Calculated properties

* Hf2TiSSe5 [P3m1], neutral S vacancy, 36-atom cell, from the pure elements: vdW-DF-cx (remark: doubtful: it includes the strain energy of another functional's geometry) formation energy 4.7 eV
* Pt7Al [Fm-3m], neutral Pt vacancy (next to 2 Al and 10 Pt), 32-atom cell, Al-rich: PET-MAD-S 1.6 (machine-learned potential) formation energy 0.9 eV
* Fe14CoSi [Cmmm], V(Fe)^{0} (site 1 of 6), 32-atom supercell, referenced to the pure elements: DFT (PBEsol) formation energy 2.4 eV
* Pt9ZnIn2 [P4/mmm], Pt(In)^{0}, 24-atom supercell, referenced to the pure elements: r²SCAN+SOC (remark: doubtful: it includes the strain energy of another functional's geometry) formation energy 1.8 eV
* Ti8N4O [P-4m2], N(i)^{0}, 26-atom supercell, referenced to the pure elements: SCAN (remark: doubtful: it includes the strain energy of another functional's geometry) formation energy -3.8 eV
* TaPd6Bi [P4/mmm], V(Pd)^{0} (next to 8 Pd and 4 Ta), 32-atom supercell, referenced to the pure elements: PET-MAD-S 1.6 (machine-learned potential) formation energy 2.0 eV
* GaAl7N8 [Amm2], neutral N vacancy (site 1 of 6), 48-atom cell, from the pure elements: DFT (PBEsol) formation energy 4.6 eV
* TiPtNiZn [I-4m2], V(Zn)^{0}, 32-atom supercell, referenced to the pure elements: DFT (PBEsol) formation energy 1.4 eV